harmonic transition-state theory on RPBE//rev-vdW-DF2 gives HCOOH* → COOH* + H* on Rh(111) (remark: the saddle is mainly another motion than the bond's breaking) a log10 k_fwd (s⁻¹) at 200 °C of 6.5, a log10 k_fwd (s⁻¹) at 300 °C of 7.6, a log10 k_fwd (s⁻¹) at 400 °C of 8.3, a common logarithm of the rate constant of the back reaction in s⁻¹ per site, at 300 °C and unit coverages of 3.7 and a log₁₀ of the surface reaction probability per collision from the gas phase at 300 °C of -8.4. HSE06-D3(BJ)//r2SCAN+rVV10 gives the etch step CH2F2(g) → CH2F (on 1 O and 1 Ti) + F (on 1 Ti) (CH2F2 breaking its C-F bond) on uncovered (110) surface of TiO2 in the rutile structure (cell area 1.15 nm²) (remark: not checked against measurements; sensitive to the slab's thickness) an intrinsic activation energy (relative to the adsorbed reactant) of 1.65 eV, a transition-state energy vs. reactants at infinite separation of 0.99 eV, an activation energy of the reverse reaction of 2.84 eV and an overall activation energy, taken as the largest climb from any state to a later one of 1.65 eV. transition-state theory on HSE06-D3(BJ)//r2SCAN+rVV10 predicts that the reaction [C4H8O]H* + MoO2Cl2 → [C4H8O]MoOCl2(OH)* at a full inhibitor layer of butanal (bound by butanal + H* → C4H9O*; 3.0 per nm²), less one molecule per cell, on hydroxylated monoclinic ZrO2(-111), with 4.5 bridging OH per nm² (1.33 nm² cell, gas at 10 Pa) (remark: not checked against measurements; the product can fall back, so it assumes a further step that takes 1 s; with estimated vibrations) has a base-10 logarithm of the per-site net rate in s⁻¹ at 250 °C, assuming no competing reactions of -23.1, a base-10 logarithm of the per-site net rate in s⁻¹ at 400 °C, assuming no competing reactions of -17.9 and a base-10 logarithm of the per-site net rate in s⁻¹ at 550 °C, assuming no competing reactions of -14.8. r2SCAN + Boltzmann transport with a constant relaxation time predicts that Nb4SrO6 (No. 123) (DFT-r2SCAN optimised crystal structure) (remark: this method missed its lab check on Hall coefficients for a constant mean free path; the mean Hall coefficient's sign depends on the scattering that is assumed; so anisotropic that a polycrystal's value can lie far from the mean; numerically unsure, as it hardly conducts in one direction) has a low-field ordinary Hall constant at 295 K for a field applied along the a direction (positive if hole-like) of 0.995 ×10⁻¹⁰ m³/C, an ordinary weak-field Hall coefficient at 295 K with the field along the c axis (negative for electron-like carriers) of -2.60 ×10⁻¹⁰ m³/C and an ordinary R_H at 295 K (low-field limit, directional average, negative if electron-like) of -0.202 ×10⁻¹⁰ m³/C. ωB97M-V/SMD//B3LYP-D4 with no outer waters predicts that the 2H⁺/2e⁻ reduction of [SnF2(OH)3(H2O)]⁻ to [SnF2(OH)]⁻ and 3 H2O in water (remark: this method missed its lab check; the method's mean absolute error on like measurements is 0.49 V) has a standard reduction potential E° versus the standard hydrogen electrode of 0.31 V. transition-state theory on ωB97M-V//r2SCAN+rVV10 gives the reaction HfCp2Cl2 → HfC10H10Cl* + Cl* (HfCp2Cl2 = dichlorobis(cyclopentadienyl)hafnium) on a-Ta2O5 slab with 4.7 surface OH per nm² (lateral cell area 1.27 nm², under 10 Pa of gas) (remark: r2SCAN+rVV10 missed its lab check on sticking probabilities; one patch of a glass that a learned potential made; the slab has a lower form; with estimated vibrations) a log10 of the rate constant from the adsorbed state in s⁻¹ at 250 °C of 4.9. CCSD(T)//ωB97X-D3(BJ) predicts that the gas-phase dissociative ionization e⁻ + SiH2(tBu) → SiH2⁺ + tBu + 2 e⁻ (remark: not checked against measurements) has a 0 K thermochemical threshold energy of 11.47 eV. PBEsol + a wind-force scattering model gives the jump of one host Si atom into a neighboring Si vacancy in Pt2Si (I4/mmm) (3.95 Å jump with fractional vector -1, 0, 0) (remark: the same calculation in r2SCAN missed its lab check; its sign is often wrong in transition metals; the jump passes through an intermediate minimum) a wind effective charge–resistivity product K for current along the hop direction (negative if the atom is pushed with the electrons) of -78 μΩ cm. ωB97M-V/C-PCM//B3LYP-D4 gives the transformation of HF plus Si(NH2)3(NHSiF3) into SiF3(NH2) plus SiF(NH2)3 under aqueous conditions (1 M undissociated species in pure water, implicit solvent only) (remark: checked against only a few measurements) a ΔG_rxn at 25 °C of -85.7 kJ mol⁻¹. RPBE//rev-vdW-DF2 predicts that Al(CH3)* on W(110) (remark: the same calculation in rev-vdW-DF2 missed its lab check) has a formation energy with Al(s), CH4(g) and H2(g) as reference states of -0.53 eV. ωB97M-V//ωB97X-D3(BJ) gives the gas-phase dissociative ionization e⁻ + Mn(OH) → Mn + OH⁺ + 2 e⁻ (remark: not checked against measurements) a 0 K thermochemical threshold energy of 16.08 eV. DFT (r2SCAN) gives O diffusion along the coherent interface of Rh(111) with Ru(0001) (matched at 1:1 surface cells, rotated by 0°, Ru strained by -0.6% and -0.6%) (remark: this method missed its lab check; an idealized interface) a segregation energy, E_seg, with respect to the most stable bulk site in Rh (negative for attraction) of -0.22 eV. hybrid DFT (HSE06) predicts that molybdenum substituting for gallium (MoGa) in wurtzite gallium mononitride (No. 186) (spin magnetic moments of 0 and 1 μB in charge states +3 and +2, respectively) (remark: such barriers missed their lab check, and real ones can be far lower) has a Marcus barrier for electron capture in charge state +3 of 1.20 eV, a classical activation energy for hole capture at charge +2, from the CC diagram of 0.02 eV and a non-radiative hole-capture barrier by Marcus theory, starting from charge state +2 of 0.02 eV. DD-PBE0 on HSE06 geometries predicts that a defect pair of an oxygen vacancy and germanium substituting for silicon (VO–GeSi) in alpha-quartz silicon(IV) oxide (No. 154) (charge state +1, total spin 1/2, approximate point group C1) (remark: this charge is never the stable one) has a total germanium spin population of 0.67 electrons, a total oxygen spin population of 0.32 electrons and a total silicon spin population of 0.02 electrons. r2SCAN+rVV10 predicts that a Cl atom (in Cl2HSi; bonded to Si; one of 2 alike) of the adsorbed product of the step N-H* + SiHCl3 → N-SiHCl2* + HCl on (0001) surface of β-Si3N4 with NH2 and NH coverages of 6.0 and 6.0 nm⁻² (surface concentration Γ = 0.67 nm⁻²) (remark: the product may have lower forms) has an internuclear distance of the chlorine-silicon bond of 2.07 Å and a vertical distance above the highest heavy atom of the adsorbate-free surface of 2.3 Å. hybrid DFT (HSE06) gives carbon substituting for oxygen (CO) in monoclinic gallium sesquioxide (3-fold Ga-coordinated O site, mean distance 1.91 Å, total magnetic moment 0 μB for q = +2 and 1 μB for q = +1, metastable configuration for q = +1) (remark: one charge is never the lowest (negative U)) a charge-state transition level (2+/+) referenced to the VBM of 2.80 eV and a charge-state transition level (2+/+) under the CBM of 1.40 eV.